{"formula": "lanthanum cobalt nitride LaCoN3", "sg": "C2/m", "case": "(010) slab, 4.0 Å film", "xc": "HISS", "ionization potential [eV]": 3.92}
{"formula": "Cd1 Cu2 S4 Si1", "sg": "I-42m", "xc": "DFT (PBEsol)", "electron effective mass m* [m₀]": 0.17}
{"formula": "scandium palladium sulfide ScPd5S", "sg": "P4/mmm", "case": "neutral sulfur-site vacancy (V_S), 28-atom cell, from the pure elements", "xc": "rev-vdW-DF2", "remark": "doubtful: it includes the strain energy of another functional's geometry", "formation energy [eV]": 1.30}
{"formula": "ZrSe2", "sg": "P63/mmc", "case": "Sb substituting for Se (site 2 of 2), 1 in 24", "xc": "rVV10", "density of states within about 0.4 eV of the Fermi energy [states/eV per atom]": 0.433}
{"formula": "As2 In2 O1 Rb2", "sg": "C2/m", "case": "(010) slab, 10.7 Å film", "xc": "DFT (r2SCAN)", "E_vac − E_CBM [eV]": 3.10}
{"formula": "YRhAuAg intermetallic", "sg": "Pmmm", "xc": "MGGAC", "remark": "doubtful", "density of states within about 0.4 eV of the Fermi energy [states/eV per atom]": 0.251}
{"formula": "At6 Rb2 Te1", "sg": "I4/m", "xc": "M08-HX", "theoretical maximum gap around the Fermi energy [eV]": 3.889, "theoretical E_LUMO − E_HOMO [eV]": 3.889}
{"formula": "barium tin lead telluride Ba2Sn3PbTe6", "sg": "Cm", "xc": "PET-MAD-S 1.6 (machine-learned potential)", "average volume per atom [Å³ per atom]": 36.6}
{"formula": "As2 Bi1 Y3", "sg": "P-3m1", "case": "neutral bismuth on the arsenic site (Bi_As), 24-atom cell, from the pure elements", "xc": "r2SCAN+SOC", "remark": "doubtful: it includes the strain energy of another functional's geometry", "formation energy [eV]": 1.74}
{"formula": "strontium tin sulfide SrSnS2", "sg": "Cm", "xc": "DFT (r2SCAN)", "theoretical minimum direct band gap [eV]": 0.671}
{"formula": "Nb4InTe4Se4", "sg": "F-43m", "case": "(001) surface, 11.0 Å film", "xc": "DFT (r2SCAN)", "average nearest-neighbor distance ⟨d_NN⟩ [Å]": 2.617, "distance between the top and bottom atomic planes of the slab [Å]": 9.056, "shortest interatomic distance d_min [Å]": 2.462}
{"formula": "CaNi2Cu4 intermetallic", "sg": "I4/mmm", "case": "(100) slab, 9.3 Å film", "xc": "HSE12", "theoretical band gap E_g [eV]": 0.00}
{"formula": "antiperovskite Ni3InN", "case": "substitutional aluminum on the indium site (Al_In), 1 in 8", "xc": "rev-vdW-DF2", "density of states within about 0.4 eV of the Fermi energy [states/eV per atom]": 0.442}
{"formula": "CdGeO3 perovskite", "sg": "Pnma", "case": "(001) slab, 10.5 Å film", "xc": "DFT (r2SCAN)", "E_vac − E_CBM [eV]": 5.24}
{"formula": "hafnium nickel silicide Hf2Ni2Si3", "sg": "P21/m", "xc": "DFT (r2SCAN)", "unit-cell edge length a [Å]": 3.825, "b lattice parameter [Å]": 6.374, "lattice parameter c [Å]": 8.440}
{"formula": "Sc5Rh2Au intermetallic", "sg": "Fmmm", "xc": "DFT (r2SCAN)", "unit-cell edge length a [Å]": 10.01, "b lattice parameter [Å]": 10.01, "lattice parameter c [Å]": 12.67}
{"formula": "Fr3As", "sg": "P63/mmc", "case": "(0001) surface, 5.7 Å film", "xc": "hybrid DFT (HSE06)", "ionization potential [eV]": 1.89}
{"formula": "lithium calcium silver arsenide Li2CaAg2As2", "sg": "R-3m", "case": "neutral silver-site vacancy (V_Ag), 28-atom cell", "xc": "hybrid DFT (HSE06)", "density of states within about 0.4 eV of the Fermi energy [states/eV per atom]": 0.117}
{"formula": "magnesium lead tin sulfide MgPbSnS3", "sg": "P3m1", "case": "substitutional aluminum on the tin site (Al_Sn) (site 1 of 2), 1 in 8", "xc": "hybrid DFT (HSE06)", "theoretical maximum gap around the Fermi energy [eV]": 0.812, "theoretical E_LUMO − E_HOMO [eV]": 0.000}
{"formula": "Y2Au2Bi intermetallic", "sg": "P4/mbm", "xc": "optB88-vdW", "density of states within about 0.2 eV of the Fermi energy [states/eV per atom]": 0.571}
{"formula": "Mg3RuPd2In3", "sg": "P-62m", "xc": "SOGGA", "formation energy from the elements [eV/atom]": -0.33}
{"formula": "Ge1 Ni1 O4 Zn1", "sg": "Cmcm", "xc": "r2SCAN+SOC", "remark": "not the ground state", "maximum local spin moment [Bohr magnetons]": 1.699, "max. abs. orbital moment on a single atom [Bohr magnetons]": 0.083}
{"formula": "Bi1 K1 S1 Se1", "sg": "R3m", "case": "(11-20) slab, 6.2 Å film", "xc": "HSE12s", "ionization potential [eV]": 4.95}
{"formula": "La3 O3 Se1", "sg": "R-3", "xc": "SevenNet-l3i5 (machine-learned potential)", "formation energy from the elements [eV/atom]": -3.07}